Computed values

crystal & theory & Ea from the adsorbed reactant [eV] \\
\hline
reaction HfCpCl* → Hf(Cp)* + Cl* on Si-terminated HfSi(210) (axes b < c < a) & RPBE//rev-vdW-DF2 & 1.10 \\